* YPd<sub>4</sub>As<sub>2</sub> (Cmmm): DFT-r2SCAN As 4p PDOS per atom integrated over occupied states 3.6, mean energy of the filled arsenic 4p states measured from the Fermi level -4.76 eV
* TbNiC<sub>2</sub> (Amm2): DFT-r2SCAN spectral width of the hyperbolic regime 0.58 eV, mean imaginary dielectric constant ε₂ due to interband transitions at wavelengths of 800 to 2500 nm 6.2
* SrLaZnRuO<sub>6</sub> (Pc): r²SCAN shifted to the HSE06 gap refractive index (589 nm, 54° from c) 2.48, 589 nm refractive index along an indicatrix axis inclined at 19° to a 2.50, real part of the refractive index for E ∥ b at 589 nm 2.51
* RbCaVBr<sub>6</sub> (P312): DFT-HSE06 calculated E<sub>g</sub>^dir 2.75 eV
* Ba2FeInO6 (P4/mmm): r²SCAN+U imaginary part of the interband dielectric function at 0.5 eV 12, imaginary part of the interband dielectric function at 0.75 eV 6.0, imaginary part of the interband dielectric function at 1 eV 4.3, imaginary part of the interband dielectric function at 1.25 eV 3.0, imaginary part of the interband dielectric function at 1.5 eV 2.5, imaginary part of the interband dielectric function at 2 eV 3.6
* Fe<sub>12</sub>P<sub>5</sub> (R32): r²SCAN+SOC magnetic anisotropy energy density -0.69 MJ/m³, magnetic anisotropy energy (MAE) -0.074 meV per magnetic atom, spin magnetization 1.49 T
* ordered Hf<sub>0.5</sub>Ti<sub>0.5</sub>Ag (P4mm): DFT-r2SCAN avg. Bader charge (Hf) 0.62 e, avg. Bader charge (Ti) 0.88 e, avg. Bader charge (Ag) -0.75 e
* Sr<sub>2</sub>Ir<sub>3</sub>ZnGe<sub>4</sub> (P-4m2), 193Ir nuclear gamma resonance (NGR) spectrum: DFT-r2SCAN average isomer shift relative to Ir metal 0.49 mm/s
* Tl<sub>2</sub>MgUSe<sub>4</sub> (P2/m): r²SCAN+rVV10 effective electron mass in the b direction 2.0 m_e, electron effective mass at 3° from the a axis 2.1 m_e, electron effective mass along a direction 3° from the reciprocal axis c* 39 m_e
* K<sub>2</sub>Ca<sub>2</sub>Si<sub>2</sub>O<sub>7</sub> (P-31m): DFT-r2SCAN in-plane (ab) electron effective mass 0.44 m_e, m<sub>e</sub>*[001] 0.47 m_e
* Mg3Au4In (P4/mmm): DFT-r2SCAN atomic volume 18.1 Å³/atom
* Mg<sub>16</sub>ZrAl<sub>12</sub> (R3m): DFT-r2SCAN average Bader volume of Mg 8.2 Å³, average Bader volume of Zr 21.8 Å³, average Bader volume of Al 34.5 Å³